DFT results

DFT-HSE06 gives the (100) surface of GdFe2B2 (space group I4/mmm) (7.2 Å film) a calculated band gap Eg of 0.00 eV.